First-principles data

[PET-MAD-S 1.6 (machine-learned potential)] MgZn2HgSTe3 (Amm2): S-wave velocity of the polycrystalline material = 1.789 km s⁻¹, elastic Debye temperature θ_D = 194.4 K
[PET-OMat-S (machine-learned potential)] Ir5RhCo10 (C222): S-wave velocity of the polycrystalline material = 2.942 km s⁻¹, elastic Debye temperature θ_D = 419.5 K
[DFT-HSE06] Sc6Zn2CS (C2/m): S-wave velocity of the polycrystalline material = 3.542 km s⁻¹, elastic Debye temperature θ_D = 437.1 K
[SevenNet-l3i5 (machine-learned potential)] Na2BaSrB2O6 (Cm): S-wave velocity of the polycrystalline material = 2.670 km s⁻¹, elastic Debye temperature θ_D = 374.2 K
[DFT-PBEsol] FeCo2Ni2 (R3m): S-wave velocity of the polycrystalline material = 3.037 km s⁻¹, elastic Debye temperature θ_D = 462.1 K
[PET-OMat-S (machine-learned potential)] Hf8Ni6CuAu (Cm): S-wave velocity of the polycrystalline material = 1.872 km s⁻¹, elastic Debye temperature θ_D = 245.0 K
[PET-OMAD-S+D3(BJ) (machine-learned potential)] KInIBr2 (P1): S-wave velocity of the polycrystalline material = 0.921 km s⁻¹, elastic Debye temperature θ_D = 94.97 K
[DFT-PBEsol] V2AgGa (P21/m): S-wave velocity of the polycrystalline material = 2.647 km s⁻¹, elastic Debye temperature θ_D = 363.0 K